We ran MACE-MPA-0 (machine-learned potential) on orthorhombic RuCoPtAg (Pmmm, orthorhombic) and found that its lowest optical phonon at the zone centre (negative if imaginary) is 71.43 cm⁻¹. When trigonal GeSi3C3Sn (P3m1, trigonal) is calculated with PET-OMAD-S (machine-learned potential), the lowest optical phonon at the zone centre (negative if imaginary) is 63.82 cm⁻¹.